DFT results

At the DFT (PBEsol) level, the band of the Hf-O stretch of OH bonded to Hf and Ti (mixed with the Hf-O stretch of O bonded to Hf and Ti; skeletal bend at Ti bonded to three Cl and two O; one mode per cell) at the reacting site after the step Hf-O-H* + TiCl4 → Hf-O-TiCl3* + HCl (earlier: HfCl4 binds at O-H and loses Cl as HCl, then H2O replaces the grafted group's Cl with OH, releasing HCl (three times)) on (101) surface of α-cristobalite SiO$_{2}$ with 4.9 Q³ silanols/nm² (cell area 1.6 nm²) (remark: such values missed their lab check in r2SCAN+rVV10; the product may have lower forms) shows a harmonic wavenumber of 540 cm-1.